First-principles data

LaZn/InAlAs2(110) metal-semiconductor junction
functional: r²SCAN
interfacial energy σ: -1.76 J m-2

ZrCr2/H-terminated diamond(111) metal-semiconductor junction
functional: r²SCAN
interfacial energy σ: 0.96 J m-2

Zr2Pd on diamond(110)
functional: r²SCAN
interfacial energy σ: 2.75 J m-2

CoSi2/H-terminated diamond(111) metal-semiconductor junction
functional: r²SCAN
interfacial energy σ: 0.61 J m-2

YB12/H-terminated diamond(001) metal-semiconductor junction
functional: r²SCAN
interfacial energy σ: 2.60 J m-2

Zr2Ga/AlGaN2(0001) metal-semiconductor junction
functional: r²SCAN
interfacial energy σ: -0.82 J m-2

YZn12/α-Ga2O3(0001) metal-semiconductor junction
functional: r²SCAN
interfacial energy σ: -0.22 J m-2

C49-TiSi2/Si(001) metal-semiconductor junction, with Cl segregated at the interface
functional: r²SCAN
interfacial energy σ: 1.13 J m-2

YSb/ZnSe(001) metal-semiconductor junction
functional: r²SCAN
interfacial energy σ: -0.33 J m-2

TaB2/F-terminated diamond(001) metal-semiconductor junction
functional: r²SCAN
interfacial energy σ: -1.96 J m-2

NiP/ZnTe(001) metal-semiconductor junction
functional: r²SCAN
interfacial energy σ: 1.12 J m-2

ZrPt3/Si(111) metal-semiconductor junction
functional: r²SCAN
interfacial energy σ: 0.48 J m-2

Mo3Si on c-BN(110)
functional: r²SCAN
interfacial energy σ: 3.80 J m-2

Au3In/ZnTe(001) metal-semiconductor junction
functional: r²SCAN
interfacial energy σ: 0.39 J m-2

PdCu/AlN(0001) metal-semiconductor junction
functional: r²SCAN
interfacial energy σ: 2.36 J m-2

VPd3 on β-Ga2O3(010)
functional: r²SCAN
interfacial energy σ: 1.25 J m-2

RuO2/BP(001) metal-semiconductor junction
functional: r²SCAN
interfacial energy σ: -1.61 J m-2

TaSi2/Si(110) metal-semiconductor junction, with Ba segregated at the interface
functional: r²SCAN
interfacial energy σ: 1.60 J m-2

MoIr on SiGe(001)
functional: r²SCAN
interfacial energy σ: -0.02 J m-2

ZrSi/Si(110) metal-semiconductor junction, with Ag segregated at the interface
functional: r²SCAN
interfacial energy σ: 1.40 J m-2

ScZn/6H-SiC(000-1) metal-semiconductor junction
functional: r²SCAN
interfacial energy σ: 1.62 J m-2

Sc3RuC4/AlP(001) metal-semiconductor junction
functional: r²SCAN
interfacial energy σ: 0.09 J m-2

Zr5Si3/ZnO(000-1) metal-semiconductor junction
functional: r²SCAN
interfacial energy σ: -2.89 J m-2

Ti3AlC2/SiGe(001) metal-semiconductor junction
functional: r²SCAN
interfacial energy σ: -0.66 J m-2

CaGe/Cd2SeTe(110) metal-semiconductor junction
functional: r²SCAN
interfacial energy σ: -1.12 J m-2

HfW2/AlGaN2(10-10) metal-semiconductor junction
functional: r²SCAN
interfacial energy σ: 0.81 J m-2

NiSi2 on CdSe(10-10)
functional: r²SCAN
interfacial energy σ: 0.99 J m-2

YS on 6H-SiC(000-1)
functional: r²SCAN
interfacial energy σ: 1.42 J m-2

Y/CdS(10-10) metal-semiconductor junction
functional: r²SCAN
interfacial energy σ: -4.45 J m-2

SrVO3 on Si(111)
functional: r²SCAN
interfacial energy σ: -1.08 J m-2

NiSi/Si(001) metal-semiconductor junction, with F segregated at the interface
functional: r²SCAN
interfacial energy σ: 0.54 J m-2

Zr2Ga on 4H-SiC(000-1)
functional: r²SCAN
interfacial energy σ: 1.03 J m-2